First-principles data

When Fe on Ga's site next to Sc on Ga's site in wurtzite GaN (P63mc) (charge +1, spin 2, about C1 symmetry, nucleus: Ga with 4 N at 1.92 to 1.97 Å, 3.24 Å from the atom with the most spin) is calculated with PBEsol on HSE06 geometries, the ⁶⁹Ga quadrupolar coupling constant C_Q is 14.3 MHz and the N↑ − N↓ in the atom's Voronoi cell is 0.017 electrons.

When Fe on Ga's site next to N on O's site in β-Ga2O3 (C2/m) (charge +1, spin 5/2, on the Ga site with 6 O at a mean 2.00 Å and the O site with 3 Ga at a mean 1.87 Å, about Cs symmetry, nucleus: Ga with 4 O at 1.83 to 1.86 Å, 3.34 Å from the atom with the most spin, mean of 2 alike) is calculated with hybrid DFT (HSE06), the ⁶⁹Ga quadrupolar coupling constant C_Q is 15.8 MHz, the asymmetry of the EFG tensor is 0.54, the N↑ − N↓ in the atom's Voronoi cell is 0.006 electrons, the l = 0 projected spin population in the atom's PAW sphere is 0.002 electrons, the p contribution to the site's PAW-sphere spin magnetisation is 0.003 electrons and the N_d↑ − N_d↓ in the atom's PAW sphere is 0.002 electrons.